## MgZrCo$_2$Ni$_2$ (Imm2, orthorhombic), (1+1) SL
HISS results
remark: doubtful: the cells may be in different spin or electronic states, so their differences needn't come from the stated change
density of electronic states g(E) within roughly 0.4 eV on either side of the Fermi level: 0.257 states/eV per atom
spin polarisation of the electronic states near the Fermi level: 40.97 %
maximum local spin moment: 1.770 μB

## Zr$_2$NbVC$_2$N$_2$ (Pmm2, orthorhombic), (1+1) SL
HSE03+SOC results
volume: 11 A^3/atom

## Al$_3$SbTe$_2$ (I4/mmm, tetragonal)
PET-OMAD-S (machine-learned potential) results
volume: 24 A^3/atom

## Cs$_2$Tl$_2$NiPdSe$_4$ (Pmm2, orthorhombic), (1+1) SL
HSE06 results
ρ$_{calc}$: 6.274 g/cc
mean nearest-neighbor separation: 2.797 angstrom
unit-cell edge length a: 3.702 angstrom
unit-cell parameter b: 8.225 angstrom
c-axis lattice parameter: 10.04 angstrom
average distance between Pd and its 4 nearest neighbours: 2.475 angstrom

## Ba$_2$SrMgSe$_2$S$_2$ (Pm, monoclinic), (3+3) SL
HSE06 results
formation enthalpy: -2.0 eV per atom

## NaLiPbGeCl6 (R3)
r2SCAN results
volume: 27 A^3/atom

## Ni5CuSb2 (R-3m)
PBEsol results
volume: 13 A^3/atom

## Sr2CaMgCd2Sb2As2 (Cm)
HSE06 results
calculated bandgap energy: 0.9 eV